DFT results

[RPBE] bcc Fe, Nb_Fe defect: m_loc (solute) = -0.6 μB, difference in total spin moment between the defective and perfect supercells, M(defect) − M(perfect) = -3.1 μB
[RPBE] θ-TaN (space group P-6m2), S_N-V_N, in the lowest form on its migration path (remark: not checked against measurements): m_loc (solute) = 0.0 μB, difference in total spin moment between the defective and perfect supercells, M(defect) − M(perfect) = 1.3 μB